Simulation summary

α-GeSe (Pnma), Re on Ge's site
functional: DD-RSH-CAM
remark: this charge state isn't settled
nearest-neighbour Re–Ge distance, charge state -2: 2.43 Å
Δr(Re) from the lattice site, q = -2: 0.95 Å